DFT results

Task: estimate the DFT-r2SCAN result for tetragonal AgAlCa6 [I4/mmm].
Answer: mean Bader basin volume (Ca) 29.1 Å³, mean Bader basin volume (Ag) 45.8 Å³ and mean Bader basin volume (Al) 52.5 Å³

Task: estimate the DFT-r2SCAN result for tetragonal HfMgN2 [I4_1/amd].
Answer: mean Bader basin volume (Mg) 4.8 Å³, mean Bader basin volume (Hf) 10.2 Å³ and mean Bader basin volume (N) 14.8 Å³

Task: estimate the r2SCAN+rVV10 result for monoclinic stannous fluoride [Cc].
Answer: mean Bader basin volume (Sn) 22.3 Å³ and mean Bader basin volume (F) 14.5 Å³

Task: estimate the DFT-r2SCAN result for La3LuBeS7 [P63].
Answer: mean Bader basin volume (La) 21.6 Å³, mean Bader basin volume (Lu) 12.7 Å³, mean Bader basin volume (Be) 2.1 Å³ and mean Bader basin volume (S) 29.2 Å³

Q: What does DFT-r2SCAN give for PdSbF6 [Fm-3m]?
A: The mean Bader basin volume (Pd) is 17.4 Å³, the mean Bader basin volume (Sb) is 9.5 Å³ and the mean Bader basin volume (F) is 16.3 Å³.

Q: What does r2SCAN+rVV10 give for tetragonal At4Li2Zn [I-42m]?
A: The mean Bader basin volume (Li) is 4.2 Å³, the mean Bader basin volume (Zn) is 17.3 Å³ and the mean Bader basin volume (At) is 58.5 Å³.

Task: estimate the DFT-r2SCAN result for tetragonal Ir4LaSn6 [I-42m].
Answer: mean Bader basin volume (La) 21.9 Å³, mean Bader basin volume (Ir) 23.0 Å³ and mean Bader basin volume (Sn) 21.2 Å³

Q: What does DFT-r2SCAN give for trigonal CsO12Se2Ta3 [P-3m1]?
A: The mean Bader basin volume (Cs) is 37.0 Å³, the mean Bader basin volume (Ta) is 9.1 Å³, the mean Bader basin volume (Se) is 14.7 Å³ and the mean Bader basin volume (O) is 15.6 Å³.

Q: What does DFT-r2SCAN give for orthorhombic MoNbV2 [Pmma]?
A: The mean Bader basin volume (Nb) is 15.8 Å³, the mean Bader basin volume (V) is 13.1 Å³ and the mean Bader basin volume (Mo) is 18.2 Å³.

Task: estimate the DFT-r2SCAN result for monoclinic monocalcium aluminate [P2_1/m].
Answer: mean Bader basin volume (Ca) 11.8 Å³, mean Bader basin volume (Al) 3.1 Å³ and mean Bader basin volume (O) 13.6 Å³

Q: What does DFT-r2SCAN give for tetragonal Rh5SiSn [P4/mmm]?
A: The mean Bader basin volume (Rh) is 16.1 Å³, the mean Bader basin volume (Sn) is 14.2 Å³ and the mean Bader basin volume (Si) is 9.4 Å³.

Task: estimate the DFT-r2SCAN result for Sr4ZnRe2O12 [R-3m].
Answer: mean Bader basin volume (Sr) 15.9 Å³, mean Bader basin volume (Zn) 8.0 Å³, mean Bader basin volume (Re) 8.4 Å³ and mean Bader basin volume (O) 12.5 Å³

Task: estimate the DFT-r2SCAN result for tetragonal HfIrZr2 [I-42m].
Answer: mean Bader basin volume (Hf) 18.2 Å³, mean Bader basin volume (Zr) 17.5 Å³ and mean Bader basin volume (Ir) 29.2 Å³

Task: estimate the r2SCAN+rVV10 result for orthorhombic BaGeS2 [Pmc2_1].
Answer: mean Bader basin volume (Ba) 25.1 Å³, mean Bader basin volume (Ge) 20.7 Å³ and mean Bader basin volume (S) 29.1 Å³

Task: estimate the DFT-r2SCAN result for Li2Nd2Si3 [Cmcm].
Answer: mean Bader basin volume (Li) 3.5 Å³, mean Bader basin volume (Nd) 21.6 Å³ and mean Bader basin volume (Si) 29.8 Å³

Task: estimate the DFT-r2SCAN result for triclinic Ba13Bi11O36 [P-1].
Answer: mean Bader basin volume (Ba) 23.9 Å³, mean Bader basin volume (Bi) 14.3 Å³ and mean Bader basin volume (O) 14.9 Å³